First-principles data

Br/Si(100)-(2×1) (two Br per dimer, one on each atom), one impact of a neutral 75 eV Ar atom, θ = 0°, impact point 0.1 Å from the topmost atom, Br, trajectory 0.10 Å from Br sitting 2.1 Å above the top and 0.70 Å from top-level Si, T = 0 K by r2SCAN+rVV10 on r2SCAN geometries (remark: not checked against measurements; the slab is thin for this impact; not converged with the k-mesh; one trajectory, not a mean) => residual energy change ΔE (relaxed slab and departed species at rest minus unperturbed slab and free projectile) 16.55 eV